r2SCAN predicts that LaYCoAlO6 (Pc) has a bulk modulus of 202 GPa. r2SCAN gives Ca2Ni8CSb4 (I-42m) (no spin) a volume of 16 Å³/atom. r2SCAN predicts that CuTcO4 (I-4) has a volume of 21 Å³/atom. G0W0@r2SCAN (with r2SCAN's spin-orbit coupling added) predicts that Ca7Bi2S10 (P-1) has a theoretical least direct gap by G0W0 with spin-orbit coupling of 2.58 eV and a theoretical excess of the least direct gap over the band gap by G0W0 with spin-orbit coupling of 0.04 eV. r2SCAN+rVV10 predicts that CsY3Te4 (R3m) has a theoretical band gap of 0.0 eV. r2SCANh gives BiFeCl4 (P4/nnc) a volume of 29 Å³/atom. r2SCAN predicts that TaPt5Zn (P4/mmm) has a density of 18.22 g/cm³, an energy above competing phases of 51 meV/atom, a cohesive energy of 6.03 eV/atom and a states at Fermi level of 0.34 per eV per atom. r2SCAN predicts that CsPt3O6 (Cmcm) has a density of 7.58 g/cm³, an energy above competing phases of 25 meV/atom and a cohesive energy of 4.25 eV/atom. r2SCAN+rVV10 gives the (311) surface of Li5RhPd4In6 (F-43m) a surface energy of 1.1 J/m2. r2SCAN predicts that Sc4Ru4Ga (I4mm) has an energy of formation of -0.6 eV/atom. HSEsol predicts that PbIn16Se7S16 (P1) has a theoretical least direct gap of 2.09 eV, a theoretical band gap with spin-orbit coupling of 2.00 eV, a density of 4.30 g/cm³ and an energy above competing phases of 93 meV/atom. r2SCAN gives V4Fe2Pt3 (I4/mmm) a shear modulus of 108 GPa and a Young's modulus of 281 GPa. r2SCAN+rVV10 gives KWO3 (P6_3/mmc) an energy of formation of -2.3 eV/atom. r2SCAN+rVV10 predicts that KPt2In2 (I4/mmm) has a volume of 26 Å³/atom. r2SCAN predicts that WSb2O6 (P2_1/c) has a bulk modulus of 69 GPa. r2SCAN gives TaRe2Rh3 (P2/c) an energy of formation of -0.3 eV/atom.